Simulation summary

We ran r2SCAN on hexagonal Al2 Fr3 H9 [P6<sub>3</sub>/mmc] and found that its electron DOS mass m<sub>de</sub> is 0.77 m₀, its effective density of states in the conduction band at 300 K is 1.7e+19 per cm³, its gap to the next-higher conduction band is 0.00 eV, its hole mass is 7.6 m₀, its effective hole mass for density of states calculations is 12 m₀ and its VB effective density of states at 300 K is 1e+21 per cm³.

When RbNaReBr6 [P-31c] is calculated with r2SCAN+rVV10, the electron DOS mass m<sub>de</sub> is 7.5 m₀, the effective density of states in the conduction band at 300 K is 5.2e+20 per cm³, the energy of the next same-spin conduction band above the lowest conduction band is 0.00 eV, the hole mass is 7.5 m₀, the effective hole mass for density of states calculations is 6.4 m₀ and the VB effective density of states at 300 K is 4.1e+20 per cm³.

We ran r2SCAN on cubic ordered Mg<sub>0.75</sub>Zn<sub>0.25</sub>S [P-43m] and found that its electron DOS mass m<sub>de</sub> is 0.27 m₀, its effective density of states in the conduction band at 300 K is 3.5e+18 per cm³, its gap to the next-higher conduction band is 0.52 eV, its hole mass is 1.4 m₀, its effective hole mass for density of states calculations is 4.5 m₀ and its VB effective density of states at 300 K is 2.4e+20 per cm³.

We ran r2SCAN+rVV10 on rhombohedral K2 Np3 Pb1 S8 [R3m] and found that its electron DOS mass m<sub>de</sub> is 7.5 m₀, its effective density of states in the conduction band at 300 K is 5.1e+20 per cm³, its energy of the next same-spin conduction band above the lowest conduction band is 0.02 eV, its hole mass is 18 m₀, its effective hole mass for density of states calculations is 7.5 m₀ and its VB effective density of states at 300 K is 5.2e+20 per cm³.